Simulation summary

When MnSiN$_2$ [Pna2$_1$, No. 33] (+0.5% biaxial strain in the (010) plane) is calculated with r²SCAN, the harmonic mean of the directional hole effective masses is 1.364 m₀, the maximum local spin moment is 4.269 μ_B, the E$_{strained}$ − E$_{unstrained}$ is 0.473 meV atom⁻¹ and the mean in-plane stress σ$_∥$ (positive = tensile) is 1.641 GPa. When Zr$_2$CN [P4/mmm, No. 123] (+3% biaxial strain in the (100) plane, other dimensions held) is calculated with PBE (remark: without LO-TO splitting), the top zone-centre optical mode is 464 1/cm.